PW91 predicts that Si-I has a longitudinal speed of sound in a polycrystal of 8.706 km/s, a transverse speed of sound in a polycrystal of 5.254 km/s and an elastic Debye temperature of 632.6 K. In experiments on it, the longitudinal speed of sound is 8.99 km/s (single crystal), the transverse speed of sound is 5.32 km/s (298 K, quasi-isotropic) and the Debye temperature is 650 K (diamond, 0 K). PET-OMAD-S (machine-learned potential) gives rock-salt TiC [Fm-3m] a longitudinal speed of sound in a polycrystal of 9.839 km/s, a transverse speed of sound in a polycrystal of 5.593 km/s and an elastic Debye temperature of 862.4 K. Measurements on it find a longitudinal speed of sound of 10.09 km/s (ceramic, 96% dense, pulse-echo ultrasonic), a transverse speed of sound of 6.1 km/s (ceramic, 96% dense, pulse-echo ultrasonic) and a Debye temperature of 923 K. SevenNet-0 (machine-learned potential) gives HfCoSi [F-43m] a longitudinal speed of sound in a polycrystal of 5.148 km/s, a transverse speed of sound in a polycrystal of 2.488 km/s and an elastic Debye temperature of 330.1 K. PET-MAD-S 1.6 (machine-learned potential) predicts that B1 ScN has a longitudinal speed of sound in a polycrystal of 9.934 km/s, a transverse speed of sound in a polycrystal of 6.263 km/s and an elastic Debye temperature of 916.4 K. In experiments on it, the Debye temperature is 721 K.